Computed values

Task: estimate the HSE06 result for Ca on Ga's site next to Si on Ga's site in beta-Ga2O3 (C2/m) (in its lowest form at each charge) (remark: not checked against measurements).
Answer: V_rel (q = +1, E_F = VBM) 8.8 Å³ and charge-state +1 relaxation volume, Fermi level pinned to the conduction band edge 16.2 Å³

Q: What does DD-r²SCAN give for the Na(Mg)–Ti(Mg) pair in magnesium oxide (MgO) (lowest formation energy configuration for each q) (remark: not checked against measurements)?
A: The V_rel (q = -1, E_F = VBM) is 9.2 Å³ and the charge-state -1 relaxation volume, Fermi level pinned to the conduction band edge is -1.1 Å³.

Task: estimate the r²SCAN (VASP) result for Au-site P at the (111) ISF in gold (Au) (Fm-3m).
Answer: ΔV_rel at a site remote from the fault plane 1.7 Å³

Task: estimate the HSE06 result for Al on Si's site next to As on Si's site in α-quartz SiO2 (P3221) (in its lowest form at each charge) (remark: the pair may not be bound; not checked against measurements).
Answer: V_rel (q = -2, E_F = VBM) 25.3 Å³, charge-state -2 relaxation volume, Fermi level pinned to the conduction band edge -8.4 Å³, linear strain dependence of the formation energy under in-plane biaxial tension on (001), defect charge -2, Fermi level pinned at the valence band edge -62 meV/%, rate of change of the formation energy with uniaxial-stress tensile strain along [100], q = -2, Fermi energy at the valence band edge, lowest value over orientations -42 meV/% and upper limit over orientations of the formation energy vs. tensile strain slope, uniaxial stress along [100], charge -2, Fermi energy at the valence band edge -17 meV/%

Q: What does HSE06 give for Ru(In) in indium phosphide (InP) (lowest formation energy configuration for each q) (remark: the spin is unsure)?
A: The V_rel (q = -1, E_F = VBM) is -15.7 Å³, the charge-state -1 relaxation volume, Fermi level pinned to the conduction band edge is -29.8 Å³, the linear strain dependence of the formation energy under in-plane biaxial tension on (001), defect charge -1, Fermi level pinned at the valence band edge is 63 meV/%, the rate of change of the formation energy with uniaxial-stress tensile strain along [110], q = -1, Fermi energy at the valence band edge, lowest value over orientations is 11 meV/% and the upper limit over orientations of the formation energy vs. tensile strain slope, uniaxial stress along [110], charge -1, Fermi energy at the valence band edge is 51 meV/%.

Q: What does r2SCAN give for interstitial fluorine (F(i)) diffusion in diniobium nitride (Nb2N) (P-31m) (highest TS for 2D diffusion in the (001) plane, F coordination: 4 Nb + 2 N) (remark: rough, from a coarse k-mesh)?
A: The Ω_rel is 7.9 Å³.

Q: What does r2SCAN give for H bound to the Ta vacancy in TiTaN2 (I41/amd) (H neighboring 1 N, after a single Ti hop from its own site to one normally held by Ta) (remark: the real crystal is probably full of vacancies, unlike this ideal one; rough, from a coarse k-mesh)?
A: The Ω_rel is -2.4 Å³.

Q: What does PBEsol give for Sn(i) in aluminum arsenide (AlAs) (ground-state configuration along the migration path) (remark: a rival form or path lies close; not checked against measurements)?
A: The V_rel (q = +2, E_F = VBM) is 25.8 Å³ and the charge-state +2 relaxation volume, Fermi level pinned to the conduction band edge is 18.4 Å³.

Q: What does HSE06 give for the Cu(Ga)–Se(As) pair in gallium arsenide (GaAs) (lowest formation energy configuration for each q)?
A: The V_rel (q = -1, E_F = VBM) is -3.0 Å³, the charge-state -1 relaxation volume, Fermi level pinned to the conduction band edge is -21.7 Å³, the linear strain dependence of the formation energy under in-plane biaxial tension on (001), defect charge -1, Fermi level pinned at the valence band edge is 15 meV/%, the rate of change of the formation energy with uniaxial-stress tensile strain along [110], q = -1, Fermi energy at the valence band edge, lowest value over orientations is 5 meV/% and the upper limit over orientations of the formation energy vs. tensile strain slope, uniaxial stress along [110], charge -1, Fermi energy at the valence band edge is 10 meV/%.

Task: estimate the PBEsol result for Zn on Pt's site next to a vacancy of Pt in Pt (Fm-3m) (in the lowest form on its migration path) (remark: a rival form or path lies close; this method missed its lab check).
Answer: Ω_rel -8.5 Å³

Q: What does HSE06 give for the Ca(Al)–H(i) pair in sapphire (aluminum oxide) (lowest formation energy configuration for each q) (remark: not checked against measurements)?
A: The V_rel (q = +2, E_F = VBM) is 17.1 Å³ and the charge-state +2 relaxation volume, Fermi level pinned to the conduction band edge is 33.5 Å³.

Q: What does DD-r²SCAN give for N on O's site next to Si on Y's site in cubic Y2O3 (Ia-3) (in its lowest form at each charge) (remark: not checked against measurements)?
A: The V_rel (q = -2, E_F = VBM) is 2.4 Å³, the charge-state -2 relaxation volume, Fermi level pinned to the conduction band edge is -6.9 Å³, the min. slope of formation energy vs. (001) biaxial tensile strain across orientational variants of the defect, q = -2, E_F = VBM is -35 meV/%, the max. slope of formation energy vs. (001) biaxial tensile strain across orientational variants of the defect, q = -2, E_F = VBM is -10 meV/%, the rate of change of the formation energy with uniaxial-stress tensile strain along [110], q = -2, Fermi energy at the valence band edge, lowest value over orientations is -81 meV/% and the upper limit over orientations of the formation energy vs. tensile strain slope, uniaxial stress along [110], charge -2, Fermi energy at the valence band edge is 64 meV/%.

Q: What does HSE06 give for the N(O)–N(O) pair in ordered Hf0.5Zr0.5O2 (Pc) (alloy with ordered site occupancies, energetically preferred defect structure taken separately for each charge) (remark: not checked against measurements)?
A: The V_rel (q = +1, E_F = VBM) is 5.7 Å³ and the charge-state +1 relaxation volume, Fermi level pinned to the conduction band edge is 7.4 Å³.

Task: estimate the HSE06 result for the S(N)–Zr(Al) pair in aluminum nitride (AlN) (lowest formation energy configuration for each q) (remark: not checked against measurements).
Answer: V_rel (q = +1, E_F = VBM) 21.3 Å³, charge-state +1 relaxation volume, Fermi level pinned to the conduction band edge 28.3 Å³, linear strain dependence of the formation energy under in-plane biaxial tension on (001), defect charge +1, Fermi level pinned at the valence band edge -396 meV/%, rate of change of the formation energy with uniaxial-stress tensile strain along [100], q = +1, Fermi energy at the valence band edge, lowest value over orientations -162 meV/% and upper limit over orientations of the formation energy vs. tensile strain slope, uniaxial stress along [100], charge +1, Fermi energy at the valence band edge -130 meV/%

Q: What does r2SCAN give for the Be(Si)–P(Si) pair in 4H-silicon carbide (P63mc) (lowest formation energy configuration for each q) (remark: not checked against measurements)?
A: The Ω_rel at q = 0 is -3.1 Å³, the biaxial strain coefficient of the formation energy, (001) plane, tensile strain positive, charge state q = 0 is 98 meV/%, the lowest slope of formation energy vs. tensile strain among defect orientations, uniaxial stress along [100], charge 0 is 18 meV/% and the strain derivative of the defect formation energy for uniaxial stress along [100] (tensile strain positive), charge state 0, maximum over defect orientations is 52 meV/%.

Task: estimate the r2SCAN result for the Ta(Hf)–H(i) pair in monoclinic hafnia (P21/c) (lowest formation energy configuration for each q) (remark: not checked against measurements).
Answer: V_rel (q = -1, E_F = VBM) 1.9 Å³ and charge-state -1 relaxation volume, Fermi level pinned to the conduction band edge 1.0 Å³

Task: estimate the HSE06 result for the Al(Si)–C(N) pair in β-silicon nitride (P63/m) (lowest formation energy configuration for each q) (remark: not checked against measurements).
Answer: V_rel (q = +1, E_F = VBM) 5.8 Å³ and charge-state +1 relaxation volume, Fermi level pinned to the conduction band edge 8.0 Å³

Task: estimate the r2SCAN result for the Al(Sc)–F(O) pair in C-type scandia (lowest formation energy configuration for each q) (remark: not checked against measurements).
Answer: V_rel (q = -1, E_F = VBM) -2.9 Å³, charge-state -1 relaxation volume, Fermi level pinned to the conduction band edge -4.2 Å³, min. slope of formation energy vs. (001) biaxial tensile strain across orientational variants of the defect, q = -1, E_F = VBM 17 meV/%, max. slope of formation energy vs. (001) biaxial tensile strain across orientational variants of the defect, q = -1, E_F = VBM 50 meV/%, rate of change of the formation energy with uniaxial-stress tensile strain along [110], q = -1, Fermi energy at the valence band edge, lowest value over orientations -11 meV/% and upper limit over orientations of the formation energy vs. tensile strain slope, uniaxial stress along [110], charge -1, Fermi energy at the valence band edge 44 meV/%

Q: What does HSE06 give for the Si(Al)–Vac(La) pair in rhombohedral LAO (lowest formation energy configuration for each q) (remark: rough, as the host's stress is far from linear; not checked against measurements)?
A: The V_rel (q = -1, E_F = VBM) is -6.2 Å³ and the charge-state -1 relaxation volume, Fermi level pinned to the conduction band edge is -4.8 Å³.

Q: What does r2SCAN give for the Ga(Sn)–Ga(Sn) pair in cassiterite (tin dioxide) (lowest formation energy configuration for each q) (remark: not checked against measurements)?
A: The V_rel (q = -1, E_F = VBM) is -8.2 Å³ and the charge-state -1 relaxation volume, Fermi level pinned to the conduction band edge is -16.8 Å³.

Task: estimate the HSE06 result for Ni(i) in cuprite copper(I) oxide (ground-state configuration along the migration path) (remark: a rival form or path lies close; not checked against measurements).
Answer: V_rel (q = +1, E_F = VBM) 11.3 Å³ and charge-state +1 relaxation volume, Fermi level pinned to the conduction band edge 15.1 Å³

Task: estimate the r2SCAN result for La on Ca's site next to La on Ca's site in CaF2 (Fm-3m) (in its lowest form at each charge) (remark: not checked against measurements).
Answer: V_rel (q = +1, E_F = VBM) 22.2 Å³ and charge-state +1 relaxation volume, Fermi level pinned to the conduction band edge 32.9 Å³

Q: What does r2SCAN give for Cl bound to the Nb vacancy in niobium nitride (NbN) (P-6m2) (Cl coordinated by 6 N and 8 Nb) (remark: rough, from a coarse k-mesh)?
A: The Ω_rel is 4.2 Å³.

Task: estimate the DD-r²SCAN result for the Mg(In)–Zn(In) pair in bixbyite indium(III) oxide (lowest formation energy configuration for each q) (remark: not checked against measurements).
Answer: Ω_rel at q = 0 -7.3 Å³, (dE_f/dε_∥)_min over orientations, (001) biaxial strain, tension positive, q = 0 42 meV/%, (dE_f/dε_∥)_max over orientations, (001) biaxial strain, tension positive, q = 0 165 meV/%, lowest slope of formation energy vs. tensile strain among defect orientations, uniaxial stress along [110], charge 0 8 meV/% and strain derivative of the defect formation energy for uniaxial stress along [110] (tensile strain positive), charge state 0, maximum over defect orientations 89 meV/%